Task: estimate the DFT-LDA result for Ag replacing Pd in ZrPd2Au (space group I4/mmm) (site fraction 1/16).
Answer: density of states within about 0.4 eV of the Fermi level 0.373 states/eV per atom

Q: What does DFT (PBEsol) give for a thin (001)-oriented layer of RuInO4 (roughly 8 angstroms thick, using the ordered phase's crystallographic axes, outermost oxygen atoms replaced by selenium)?
A: The mean distance to the nearest neighbour is 2.011 Å, the height between the outermost atoms is 8.239 Å and the distance from a replaced site to the nearest atom of the rest of the film is 2.330 Å.

Task: estimate the hybrid DFT (HSE06) result for a thin (10-11)-oriented layer of yttrium disilicide (≈8 Å thick, Si → Ge substitution at the outermost Si sites).
Answer: computed band gap 0.00 eV

Q: What does HISS give for MgNbGa2 (space group P4/mmm)?
A: The density of states within about 0.4 eV of the Fermi level is 0.350 states/eV per atom.

Task: estimate the DFT-LDA result for the (1 1 0) surface plane of ScZr4In5 (space group P4/mmm) (8.8-Å-thick slab).
Answer: computed band gap 0.00 eV

Task: estimate the hybrid DFT (HSE06) result for a neutral missing Al atom in Ba3AlN3 (space group P63/m) (relative to the pure elements, supercell of 42 atoms) (remark: doubtful: it includes the strain energy of another functional's geometry).
Answer: defect formation energy 5.76 eV

Task: estimate the DFT (PBEsol) result for a neutral missing Cu atom (site 2 of 3) in CaAg2Cu9 (space group C2/m) (supercell of 36 atoms).
Answer: density of states within about 0.4 eV of the Fermi level 0.323 states/eV per atom

Task: estimate the TASK result for a neutral F interstitial in scheelite-type BaWO4 (space group I41/a) (24-atom cell).
Answer: net spin moment of the cell 1 μB and largest spin moment on one atom 0.587 μB

Q: What does hybrid DFT (HSE06) give for Hg2PoTe (space group P4/mmm)?
A: The density of states within about 0.4 eV of the Fermi level is 0.448 states/eV per atom and the energy of mixing from HgPo and HgTe in the Fm-3m structure is 4.786 meV/atom.

Q: What does HISS give for Bi replacing Si in wurtz-stannite Cu2MnSiSe4 (site fraction 1/4)?
A: The computed widest gap near the Fermi level is 1.291 eV, the computed gap between filled and empty levels is 0.668 eV, the net spin moment of the cell is 19 μB and the largest spin moment on one atom is 4.553 μB.

Q: What does DFT (r2SCAN) give for SnGe3Si3 (space group R3m)?
A: The energy of formation is 0.08 eV per atom.

Task: estimate the PBEsol+D3(BJ) result for the (0 1 0) surface plane of strontium diiodide (space group Pbca) (7.6-Å-thick slab).
Answer: computed smallest direct gap 3.677 eV